{"formula": "CaBi2TiO6", "sg": "R3", "case": "at 8 GPa", "xc": "HSE06+BSE", "EB of the lowest-lying direct exciton [eV]": 0.439, "photon energy of the first optically allowed exciton resonance [eV]": 3.769, "threshold energy for strong absorption (10 per micrometer) [eV]": 3.617, "reflectance (589 nm) [%]": 21.23, "589 nm refractive index": 2.709}
{"formula": "tetragonal CSe2", "sg": "P42/mnm", "xc": "HSE06+BSE", "EB of the lowest-lying direct exciton [eV]": 1.743, "photon energy of the first optically allowed exciton resonance [eV]": 2.630}